Calculated properties

Ti₃MoC₄ (112̄0) (R3̄m), 7.6 Å film; r2SCAN; N(E) within ~0.2 eV of E_F 0.348 states/eV per atom
Ca₄La (R3̄m); vdW-DF3-opt2; N(E) within ~0.2 eV of E_F 1.534 states/eV per atom
NbW₃Mo₂ (110) (Imma), 8.1 Å film; rev-vdW-DF2; N(E) within ~0.2 eV of E_F 0.783 states/eV per atom
Ti₆RuFe, (100) slab, about 11 Å thick ({110} on the underlying tetragonal axes), with Co for the outermost Fe; HISS; N(E) within ~0.2 eV of E_F 0.656 states/eV per atom